PBE0-D3(BJ)//ωB97X-D3(BJ) predicts that the gas-phase dissociative electron attachment e⁻ + HNsBu2 → NsBu2 + H⁻ (parent molecule: di-sec-butylamine) (remark: not checked against measurements) has a minimum energy thermochemically required for the reaction at 0 K of 3.17 eV.
r2SCAN-D4//ωB97X-D3(BJ) predicts that the electron-impact fragmentation of GeHI3 gas into the cation GeI3⁺ and the atomic anion H⁻ (remark: not checked against measurements) has a minimum energy thermochemically required for the reaction at 0 K of 9.77 eV.
r2SCAN-D4//ωB97X-D3(BJ) gives the gas-phase dissociative electron attachment e⁻ + SiF2(OSiH3) → SiF(OSiH3) + F⁻ (remark: not checked against measurements) a minimum energy thermochemically required for the reaction at 0 K of 1.55 eV.
PBE0-D3(BJ)//ωB97X-D3(BJ) predicts that the electron-impact fragmentation of BH3(PH3) gas into the cation BH2(PH3)⁺ and the atomic anion H⁻ (remark: not checked against measurements) has a minimum energy thermochemically required for the reaction at 0 K of 10.01 eV.
ωB97M-V//ωB97X-D3(BJ) predicts that the gas-phase dissociative ionization e⁻ + Ge(OEt) → Ge + OEt⁺ (rearranged) + 2 e⁻ (remark: not checked against measurements; an atom's spin-orbit lowering may be too small) has a minimum energy thermochemically required for the reaction at 0 K of 9.89 eV.
B2GP-PLYP-D3(BJ)//ωB97X-D3(BJ) gives the ZrF3(PH3) + F⁺ + 2e⁻ channel in the electron ionization of gas-phase ZrF4(PH3) (remark: not checked against measurements) a minimum energy thermochemically required for the reaction at 0 K of 24.09 eV.
r2SCAN-D4//ωB97X-D3(BJ) gives the NO + I⁺ + 2e⁻ channel in the electron ionization of gas-phase NOI (remark: not checked against measurements) a minimum energy thermochemically required for the reaction at 0 K of 11.38 eV.
ωB97M-V//ωB97X-D3(BJ) gives dissociative electron ionisation of isolated Co(CO)(NO)(OH2) (products: Co(CO)(OH2), NO⁺, 2 e⁻) (remark: not checked against measurements; spin-contaminated) a minimum energy thermochemically required for the reaction at 0 K of 10.91 eV.
r2SCAN-D4//ωB97X-D3(BJ) gives the gas-phase ion-pair formation e⁻ + GeFI3 → GeFI2⁺ + I⁻ + e⁻ (remark: not checked against measurements) a minimum energy thermochemically required for the reaction at 0 K of 7.47 eV.
r2SCAN-D4//ωB97X-D3(BJ) predicts that the gas-phase dissociative ionization e⁻ + IrCp(thf) → Ir(thf) + Cp⁺ + 2 e⁻ (thf: tetrahydrofuran) (remark: not checked against measurements; includes a large, rough spin-orbit shift; a ground state's spin is unsure) has a minimum energy thermochemically required for the reaction at 0 K of 11.72 eV.
B2GP-PLYP-D3(BJ)//ωB97X-D3(BJ) predicts that the electron-impact fragmentation of SiBr3I gas into the cation SiBr2I⁺ and the atomic anion Br⁻ (remark: not checked against measurements) has a minimum energy thermochemically required for the reaction at 0 K of 7.83 eV.
B2GP-PLYP-D3(BJ)//ωB97X-D3(BJ) gives the gas-phase dissociative ionization e⁻ + RhMe2 → RhMe + CH3⁺ + 2 e⁻ (remark: not checked against measurements; a ground state's spin is unsure) a minimum energy thermochemically required for the reaction at 0 K of 12.16 eV.
ωB97M-V//ωB97X-D3(BJ) predicts that dissociative electron attachment to gas-phase CF3CH2I yielding CF3CH2⁻ + I (parent molecule: 1,1,1-trifluoro-2-iodoethane) (remark: not checked against measurements) has a minimum energy thermochemically required for the reaction at 0 K of 0.78 eV.
PBE0-D3(BJ)//ωB97X-D3(BJ) predicts that the gas-phase dissociative ionization e⁻ + MoCp2F2 → MoCp2F + F⁺ + 2 e⁻ (remark: not checked against measurements) has a minimum energy thermochemically required for the reaction at 0 K of 21.27 eV.
ωB97M-V//ωB97X-D3(BJ) predicts that the gas-phase ion-pair formation e⁻ + RuCl3(OH) → RuCl3⁺ + OH⁻ + e⁻ (remark: not checked against measurements) has a minimum energy thermochemically required for the reaction at 0 K of 10.58 eV.
PBE0-D3(BJ)//ωB97X-D3(BJ) predicts that the gas-phase dissociative electron attachment e⁻ + Ti(NH2)3(NMe2) → Ti(NH2)2(NMe2)⁻ + NH2 (remark: not checked against measurements; a ground state's spin is unsure) has a minimum energy thermochemically required for the reaction at 0 K of 3.73 eV.
B2GP-PLYP-D3(BJ)//ωB97X-D3(BJ) predicts that the BCl2(NH3) + Cl⁺ + 2e⁻ channel in the electron ionization of gas-phase BCl3(NH3) (remark: not checked against measurements) has a minimum energy thermochemically required for the reaction at 0 K of 17.81 eV.
PBE0-D3(BJ)//ωB97X-D3(BJ) predicts that the gas-phase dissociative ionization e⁻ + GaH(OtBu) → GaH + OtBu⁺ (rearranged) + 2 e⁻ (remark: not checked against measurements) has a minimum energy thermochemically required for the reaction at 0 K of 8.28 eV.
PBE0-D3(BJ)//ωB97X-D3(BJ) predicts that the gas-phase dissociative ionization e⁻ + GaF(NH2) → GaF + NH2⁺ + 2 e⁻ (remark: not checked against measurements) has a minimum energy thermochemically required for the reaction at 0 K of 12.31 eV.
B2GP-PLYP-D3(BJ)//ωB97X-D3(BJ) predicts that the gas-phase dissociative ionization e⁻ + IrCp(NH3) → IrCp⁺ + NH3 + 2 e⁻ (remark: not checked against measurements) has a minimum energy thermochemically required for the reaction at 0 K of 7.99 eV.
ωB97M-V//ωB97X-D3(BJ) predicts that dissociative electron attachment to gas-phase SiHF2Cl yielding H⁻ and SiF2Cl (remark: not checked against measurements) has a minimum energy thermochemically required for the reaction at 0 K of 3.39 eV.
B2GP-PLYP-D3(BJ)//ωB97X-D3(BJ) predicts that the gas-phase dissociative electron attachment e⁻ + Sn(OH)(acac) → Sn(OH)⁻ + acac (acac: acetylacetonato) (remark: not checked against measurements) has a minimum energy thermochemically required for the reaction at 0 K of 3.27 eV.
PBE0-D3(BJ)//ωB97X-D3(BJ) gives the gas-phase dissociative electron attachment e⁻ + HfCl3(OtBu) → HfCl2(OtBu)⁻ + Cl (remark: not checked against measurements) a minimum energy thermochemically required for the reaction at 0 K of 4.45 eV.
r2SCAN-D4//ωB97X-D3(BJ) gives the gas-phase dissociative electron attachment e⁻ + Ni(MeCp)H → Ni(MeCp)⁻ + H (remark: not checked against measurements; a ground state's spin is unsure) a minimum energy thermochemically required for the reaction at 0 K of 2.30 eV.
r2SCAN-D4//ωB97X-D3(BJ) gives the gas-phase dissociative ionization e⁻ + Rh(EtCp)(CO)2 → Rh(CO)2⁺ + EtCp + 2 e⁻ (remark: not checked against measurements; a ground state's spin is unsure) a minimum energy thermochemically required for the reaction at 0 K of 11.71 eV.
ωB97M-V//ωB97X-D3(BJ) gives e + POBr2 → Br + POBr+ + 2e (dissociative ionization, gas phase) (remark: not checked against measurements) a minimum energy thermochemically required for the reaction at 0 K of 11.62 eV.
r2SCAN-D4//ωB97X-D3(BJ) gives the gas-phase dissociative electron attachment e⁻ + CH2OMe → OCH3⁻ + CH2 (parent molecule: methoxymethyl radical) (remark: not checked against measurements) a minimum energy thermochemically required for the reaction at 0 K of 2.51 eV.
PBE0-D3(BJ)//ωB97X-D3(BJ) gives e + C2F5Cl → F + CF2ClCF2+ + 2e (dissociative ionization, gas phase) (parent molecule: chloropentafluoroethane) a minimum energy thermochemically required for the reaction at 0 K of 14.07 eV.
r2SCAN-D4//ωB97X-D3(BJ) gives the gas-phase dissociative ionization e⁻ + Ge(OEt)2 → Ge(OEt) + OEt⁺ (rearranged) + 2 e⁻ (remark: not checked against measurements) a minimum energy thermochemically required for the reaction at 0 K of 10.20 eV.
r2SCAN-D4//ωB97X-D3(BJ) gives the gas-phase dissociative electron attachment e⁻ + TeHPh → TeH⁻ + Ph (remark: not checked against measurements) a minimum energy thermochemically required for the reaction at 0 K of 0.46 eV.
r2SCAN-D4//ωB97X-D3(BJ) predicts that the gas-phase dissociative ionization e⁻ + ZrF4(PMe3) → ZrF4⁺ + PMe3 + 2 e⁻ (remark: not checked against measurements) has a minimum energy thermochemically required for the reaction at 0 K of 14.32 eV.
ωB97M-V//ωB97X-D3(BJ) predicts that the gas-phase dissociative ionization e⁻ + Ru(chd)(CO) → Ru(chd)⁺ + CO + 2 e⁻ (chd: 1,3-cyclohexadiene) (remark: not checked against measurements; far from the other functionals) has a minimum energy thermochemically required for the reaction at 0 K of 8.17 eV.